Calculated properties

Q: What does transition-state theory on ωB97M-V//r2SCAN+rVV10 give for the reaction O-H* + TaCl5 → O-TaCl4* + HCl on methylated amorphous SiO2 as a model for SiOCH, with 2.8 Si–CH3 nm⁻² and 1.4 OH nm⁻² (1.45 nm² cell, gas at 10 Pa) (remark: r2SCAN+rVV10 missed its lab check on sticking probabilities; one patch of a glass that a learned potential made; the slab may have a lower form)?
A: The Arrhenius activation energy for reaction from the adsorbed state (250 °C) is 0.62 eV, the log10 of the surface reaction rate constant relative to the adsorbed state, k in s⁻¹, T = 250 °C is 6.8, the common logarithm of the rate coefficient for the reverse process (per second) at 250 °C is 8.2 and the base-10 logarithm of the reactive sticking coefficient, 250 °C is -1.7.

Q: What does transition-state theory on r2SCAN+rVV10 give for the reaction N-H* + MoO2Cl2 → N-MoO2Cl* + HCl at a full inhibitor layer of 1,2,4-triazole (bound by triazole + NH2* → C2H2N3* + NH3; 3.4 per nm²) on amorphous Si3N4 with 4.3 NH2 and 4.3 NH per nm² (1.16 nm² cell, gas at 10 Pa) (remark: not checked against measurements; its edge-sharing tetrahedra may be unusually reactive; one patch of a glass that a learned potential made; the slab has a lower form; with estimated vibrations)?
A: The Arrhenius activation energy for reaction from the adsorbed state (400 °C) is 1.73 eV, the base-10 logarithm of the Arrhenius A factor for reaction from the adsorbed precursor state in s⁻¹ at 400 °C is 13.2, the log10 of the surface reaction rate constant relative to the adsorbed state, k in s⁻¹, T = 400 °C is 0.3 and the base-10 logarithm of the reactive sticking coefficient, 400 °C is -8.0.